{"formula": "Li2 Se1 Sn1 Sr1 Te3", "sg": "Cm", "xc": "r²SCAN+D3(BJ)-ATM", "remark": "doubtful: it includes the strain energy of another functional's geometry", "enthalpy of mixing ΔH_mix from the I-42m end members Li2SrSnSe4 and Li2SrSnTe4 [meV/atom]": 9.056}